Calculated properties

fluorinated monoclinic HfO2(001) surface with 7.6 bridging fluorine atoms per square nanometre, recoil ejection of O from the surface, O recoil at polar 50° from the outward normal, random open azimuth, O 0.21 Å below the topmost atom with 2 bonds to surface Hf atoms, 1.06 nm² slab cell, 0 K; r2SCAN molecular dynamics (remark: not checked against measurements); outward E_kin of O after escape (estimate for 16.74 eV recoil): 0.23 eV; outward E_kin of O after escape (estimate for 18.97 eV recoil): 1.04 eV; outward E_kin of O after escape (estimate for 21.79 eV recoil): 2.15 eV